| Crystal | Case | Method | Remark | Thermodynamic threshold energy at 0 K [eV] |
|---|---|---|---|---|
| gas-phase DEA reaction NbF2Cl2 + e⁻ → NbFCl2⁻ + F | - | r²SCAN-D4//ωB97X-D3(BJ) | not checked against measurements | 4.04 |
| dissociative ionization of gaseous VO2F into VO2 + F⁺ + 2 e⁻ by electron impact | - | r²SCAN-D4//ωB97X-D3(BJ) | not checked against measurements | 23.39 |
| the gas-phase dissociative ionization e⁻ + MoOCl(NH2) → MoO(NH2)⁺ + Cl + 2 e⁻ | - | B2GP-PLYP-D3(BJ)//ωB97X-D3(BJ) | not checked against measurements; a ground state's spin is unsure | 11.98 |
| the gas-phase dissociative electron attachment e⁻ + RuH2F → RuH2 + F⁻ | - | CCSD(T)//ωB97X-D3(BJ) | not checked against measurements; a species has a lower, rearranged form | 0.82 |
| the gas-phase dissociative ionization e⁻ + MoO2Cl(OtBu) → MoOCl(OtBu)⁺ + O + 2 e⁻ | - | r²SCAN-D4//ωB97X-D3(BJ) | not checked against measurements | 14.28 |
| gas-phase ion-pair dissociation e⁻ + SiI2 → SiI⁺ + I⁻ + e⁻ | - | ωB97M-V//ωB97X-D3(BJ) | not checked against measurements | 6.98 |
| the gas-phase ion-pair formation e⁻ + n-C3F7 → C2F5⁺ + CF2⁻ + e⁻ | parent molecule: heptafluoropropyl radical | PBE0-D3(BJ)//ωB97X-D3(BJ) | not checked against measurements | 11.40 |
| the gas-phase dissociative electron attachment e⁻ + InOBr → InBr⁻ + O | - | CCSD(T)//ωB97X-D3(BJ) | not checked against measurements | 1.75 |
| the gas-phase dissociative ionization e⁻ + ScCl3(OH2) → ScCl3 + H2O⁺ + 2 e⁻ | - | ωB97M-V//ωB97X-D3(BJ) | not checked against measurements | 13.71 |
| gas-phase dissociative ionization e⁻ + HfEt(NMe2) → HfEt + NMe2⁺ + 2 e⁻ | - | ωB97M-V//ωB97X-D3(BJ) | not checked against measurements; the spin-orbit correction may lower a closed shell slightly too much; a ground state's spin is unsure; the ion is taken intact, though it has a lower isomer | 12.76 |
| reaction IF2(g) + e⁻ → IF(g) + F⁻(g) | - | CCSD(T)//ωB97X-D3(BJ) | not checked against measurements | -1.31 |
| reaction WFCl5(g) + e⁻ → WFCl4(g) + Cl⁻(g) | - | PBE0-D3(BJ)//ωB97X-D3(BJ) | not checked against measurements | -1.25 |
| the gas-phase dissociative ionization e⁻ + TaF5(AsH3) → TaF5 + AsH3⁺ + 2 e⁻ | - | B2GP-PLYP-D3(BJ)//ωB97X-D3(BJ) | not checked against measurements | 10.23 |
| gas-phase dissociative ionization e⁻ + AlMe(NCO) → AlMe⁺ + NCO + 2 e⁻ | - | r²SCAN-D4//ωB97X-D3(BJ) | not checked against measurements | 11.55 |
| gas-phase dissociative ionization e⁻ + NEtMe → C2H5 + NMe⁺ (rearranged) + 2 e⁻ | parent molecule: ethylmethylaminyl radical | r²SCAN-D4//ωB97X-D3(BJ) | not checked against measurements | 10.51 |
| gas-phase electron-impact dissociative ionization e + SnF(OH)2 → SnF(OH)⁺ + OH + 2e | - | PBE0-D3(BJ)//ωB97X-D3(BJ) | not checked against measurements | 11.76 |